First-principles data

cobalt nickel silicide (Co₃NiSi₈) [I4/mmm] (+1% biaxial strain in the (001) plane) was studied in PET-OMat-S (machine-learned potential), where its atomic volume equals 13.0 Å³ per atom.